Within HSE06 hybrid DFT, Na2MgSiS4 [C2] is found to have a computed Eg^dir of 4.62 eV.